Simulation summary

Crystal; Case; Method; Remark; Quadrupole coupling C_Q of ¹¹⁵In [MHz]; Field-gradient asymmetry η
amorphous InZnO_x (In/Zn = 5/1); In atom (bonded to 5 O at 2.02 to 2.31 Å), defect-free, quenched sample 7; r2SCAN; "such values missed their lab check, which had only other elements; a learned potential made the glass"; -173; 0.33